First-principles data

corundum-type Ti₂O₃, +0.5% strain applied along the [0001] axis
functional: PBEsol
energy relative to the unstrained cell: 0.188 meV/atom
uniaxial stress, positive in tension: 1.101 GPa

AlB₃N₂P₂, 2D sheet, isotropic in-plane strain of -3%
functional: PET-OMat-S (machine-learned potential)
energy relative to the unstrained cell: 26.01 meV/atom
mean in-plane stress, positive in tension: -7.191 N/m

MgZn₂O₃ in P3m1, #156, (0001) in-plane biaxial strain of -1.2%
functional: rigid-ion Morse (force field)
energy relative to the unstrained cell: 1.882 meV/atom
mean in-plane stress, positive in tension: -2.179 GPa

TiTaCo₂Al₈ in Imm2, #44, (001) in-plane biaxial strain of +1%
functional: PET-OMat-S (machine-learned potential)
energy relative to the unstrained cell: 2.193 meV/atom
mean in-plane stress, positive in tension: 2.302 GPa

InGa₃Al₂N₆ in P4̄m2, #115, (110) biaxial strain, ε∥ = -2.25%, ε⊥ = 0
functional: PET-OMat-S (machine-learned potential)
energy relative to the unstrained cell: 14.80 meV/atom
mean in-plane stress, positive in tension: -9.207 GPa

NiGe2 in Cmce, +2% biaxial strain in the (001) plane, other dimensions held
functional: SevenNet-0 (machine-learned potential)
energy relative to the unstrained cell: 8.386 meV/atom
mean in-plane stress, positive in tension: 4.174 GPa

Ta3WMo3 in R3m, -2.25% biaxial strain in the (0001) plane
functional: PBEsol
energy relative to the unstrained cell: 18.87 meV/atom
mean in-plane stress, positive in tension: -8.108 GPa

LiSrGaP₂ in I4̄m2, #119, +2% strain applied along the [110] axis
functional: PBEsol
energy relative to the unstrained cell: 1.832 meV/atom
uniaxial stress, positive in tension: 1.557 GPa

Al₂PAs in P3m1, #156, -1% strain applied along the [0001] axis
functional: PET-MAD-S 1.6 (machine-learned potential)
energy relative to the unstrained cell: 0.968 meV/atom
uniaxial stress, positive in tension: -1.471 GPa

Ge₃SiO₈ in C2/m, #12, +1.5% shear, axes [100] and [010]
functional: PET-OMat-S (machine-learned potential)
energy relative to the unstrained cell: 0.977 meV/atom
shear stress: 2.241 GPa

VAlO₃ in R32, #155, (0001) in-plane biaxial strain of +1.5%
functional: MACE-MPA-0 (machine-learned potential)
energy relative to the unstrained cell: 5.212 meV/atom
mean in-plane stress, positive in tension: 5.700 GPa

In₂GaAlSb₄ in P3m1, #156, (112̄0) biaxial strain, ε∥ = -3.6%, ε⊥ = 0
functional: SevenNet-0 (machine-learned potential)
energy relative to the unstrained cell: 26.26 meV/atom
mean in-plane stress, positive in tension: -3.804 GPa

BaPtP in P2₁3, #198, -1.5% strain applied along the [111] axis
functional: PET-OMAD-S (machine-learned potential)
energy relative to the unstrained cell: 1.588 meV/atom
uniaxial stress, positive in tension: -1.464 GPa

In₄AlP₂Sb₃ in Imm2, #44, (001) in-plane biaxial strain of +0.5%
functional: LDA
energy relative to the unstrained cell: 0.331 meV/atom
mean in-plane stress, positive in tension: 0.366 GPa

WS2, sheet, +1% uniaxial strain in its plane, at right angles to a shortest lattice vector
functional: PBEsol
energy relative to the unstrained cell: 1.217 meV/atom
uniaxial stress, positive in tension: 1.442 N/m

PdTa2S5Se, sheet, +2% uniaxial strain along a shortest lattice vector
functional: PET-OMAD-S (machine-learned potential)
energy relative to the unstrained cell: 3.926 meV/atom
uniaxial stress, positive in tension: 1.873 N/m